{"compound": "Cu2GeHgS3Se", "space_group": "Cm", "system": "(010) surface", "method": "the study of adsorption in HSE06 (starting from r2SCAN's structures)", "energy of adsorption of CO from the Heyd–Scuseria–Ernzerhof (HSE06) functional [eV]": -0.60}
{"compound": "GaGeMo", "space_group": "P3212", "system": "(0001) surface", "method": "the study of adsorption in HSE06 (starting from r2SCAN's structures)", "energy of adsorption of CO from the Heyd–Scuseria–Ernzerhof (HSE06) functional [eV]": -2.15}
{"compound": "LaSb3Se6", "space_group": "P21/m", "system": "(10-1) surface", "method": "the study of adsorption in HSE06 (starting from r2SCAN+rVV10's structures)", "energy of adsorption of CO from the Heyd–Scuseria–Ernzerhof (HSE06) functional [eV]": 0.00}
{"compound": "CuTe4Y5", "space_group": "I4/m", "system": "(001) surface", "method": "the study of adsorption in HSE06 (starting from r2SCAN's structures)", "energy of adsorption of CO from the Heyd–Scuseria–Ernzerhof (HSE06) functional [eV]": -1.92}
{"compound": "PtSc2", "space_group": "Pnma", "system": "(001) surface", "method": "the study of adsorption in HSE06 (starting from r2SCAN's structures)", "energy of adsorption of CO from the Heyd–Scuseria–Ernzerhof (HSE06) functional [eV]": -2.82}
{"compound": "CdAlSbS", "space_group": "R3m", "system": "(11-20) surface", "method": "the study of adsorption in HSE06 (starting from r2SCAN+rVV10's structures)", "energy of adsorption of CO from the Heyd–Scuseria–Ernzerhof (HSE06) functional [eV]": -0.43}
{"compound": "Cd7MgTe8", "space_group": "F-43m", "system": "(110) surface", "method": "the study of adsorption in HSE06 (starting from r2SCAN+rVV10's structures)", "energy of adsorption of CO from the Heyd–Scuseria–Ernzerhof (HSE06) functional [eV]": -0.37}
{"compound": "LaMg2P3Zn", "space_group": "P63/mmc", "system": "(10-10) surface", "method": "the study of adsorption in HSE06 (starting from r2SCAN's structures)", "energy of adsorption of CO from the Heyd–Scuseria–Ernzerhof (HSE06) functional [eV]": -0.31}
{"compound": "scandium zirconate (Sc4Zr3O12)", "space_group": "R-3", "system": "(0001) surface", "method": "the study of adsorption in HSE06 (starting from r2SCAN's structures)", "energy of adsorption of CO from the Heyd–Scuseria–Ernzerhof (HSE06) functional [eV]": -0.23, "energy of adsorption of H2O from the Heyd–Scuseria–Ernzerhof (HSE06) functional [eV]": -0.62, "adsorption energy of CO relative to that of H2O at the HSE06 level [eV]": 0.39}
{"compound": "ErRbS2", "space_group": "R-3m", "system": "(10-14) surface", "method": "the study of adsorption in HSE06 (starting from r2SCAN+rVV10's structures)", "energy of adsorption of CO from the Heyd–Scuseria–Ernzerhof (HSE06) functional [eV]": -0.36}
{"compound": "KSbSe2", "space_group": "P-1", "system": "(010) surface", "method": "the study of adsorption in HSE06 (starting from r2SCAN+rVV10's structures)", "energy of adsorption of CO from the Heyd–Scuseria–Ernzerhof (HSE06) functional [eV]": -0.10}
{"compound": "Ag2GeS4Sr", "space_group": "I222", "system": "(010) surface", "method": "the study of adsorption in HSE06 (starting from r2SCAN's structures)", "energy of adsorption of CO from the Heyd–Scuseria–Ernzerhof (HSE06) functional [eV]": -0.18}
{"compound": "K2Te2Zn", "space_group": "Ibam", "system": "(010) surface", "method": "the study of adsorption in HSE06 (starting from r2SCAN+rVV10's structures)", "energy of adsorption of CO from the Heyd–Scuseria–Ernzerhof (HSE06) functional [eV]": -0.12}
{"compound": "CrHO2Sr", "space_group": "P4/mmm", "system": "(112) surface", "method": "the study of adsorption in HSE06 (starting from r2SCAN's structures)", "energy of adsorption of CO from the Heyd–Scuseria–Ernzerhof (HSE06) functional [eV]": 0.05}
{"compound": "Bi3O7Ta", "space_group": "C2221", "system": "(011) surface", "method": "the study of adsorption in HSE06 (starting from r2SCAN's structures)", "energy of adsorption of CO from the Heyd–Scuseria–Ernzerhof (HSE06) functional [eV]": -0.17}
{"compound": "Cl9CsMn4", "space_group": "I41/a", "system": "(110) surface", "method": "the study of adsorption in HSE06 (starting from r2SCAN's structures)", "energy of adsorption of CO from the Heyd–Scuseria–Ernzerhof (HSE06) functional [eV]": -0.25}
{"compound": "Au6Rb3Se5Tl", "space_group": "P31m", "system": "(10-10) surface", "method": "the study of adsorption in HSE06 (starting from r2SCAN+rVV10's structures)", "energy of adsorption of CO from the Heyd–Scuseria–Ernzerhof (HSE06) functional [eV]": -0.49}
{"compound": "sodium lanthanum disulfide (NaLaS2)", "space_group": "I41/amd", "system": "(100) surface", "method": "the study of adsorption in HSE06 (starting from r2SCAN+rVV10's structures)", "energy of adsorption of CO from the Heyd–Scuseria–Ernzerhof (HSE06) functional [eV]": -0.26}
{"compound": "Te5Tl2", "space_group": "C2/m", "system": "(110) surface", "method": "the study of adsorption in HSE06 (starting from r2SCAN+rVV10's structures)", "energy of adsorption of CO from the Heyd–Scuseria–Ernzerhof (HSE06) functional [eV]": -0.06}
{"compound": "GaNdSb2", "space_group": "I-42d", "system": "(116) surface", "method": "the study of adsorption in HSE06 (starting from r2SCAN's structures)", "remark": "on one of two sides that nearly tie", "energy of adsorption of CO from the Heyd–Scuseria–Ernzerhof (HSE06) functional [eV]": -0.54}
{"compound": "Ba2Ag2HfSe5", "space_group": "C2/m", "system": "(111) surface", "method": "the study of adsorption in HSE06 (starting from r2SCAN+rVV10's structures)", "energy of adsorption of CO from the Heyd–Scuseria–Ernzerhof (HSE06) functional [eV]": -0.63}
{"compound": "Nb3Ta4W", "space_group": "P4/mmm", "system": "(110) surface", "method": "the study of adsorption in HSE06 (starting from r2SCAN's structures)", "energy of adsorption of CO from the Heyd–Scuseria–Ernzerhof (HSE06) functional [eV]": -3.27}
{"compound": "Cl2Cs2I4Tc", "space_group": "I4/mmm", "system": "(101) surface", "method": "the study of adsorption in HSE06 (starting from r2SCAN+rVV10's structures)", "energy of adsorption of CO from the Heyd–Scuseria–Ernzerhof (HSE06) functional [eV]": -0.08}
{"compound": "As3Pt7Sr2Ti", "space_group": "I-4m2", "system": "(001) surface", "method": "the study of adsorption in HSE06 (starting from r2SCAN's structures)", "energy of adsorption of CO from the Heyd–Scuseria–Ernzerhof (HSE06) functional [eV]": -1.668}